At the r2SCAN meta-GGA level, nickel at the (11-21)[1-100] symmetric tilt grain boundary in hcp ruthenium (solute at the Ru site with the most free volume, 1 atom per 0.84 nm²) (remark: this method missed its lab check) shows a dopant or impurity segregation energy, bulk Ru substitutional site as zero (negative if trapped) of -0.39 eV.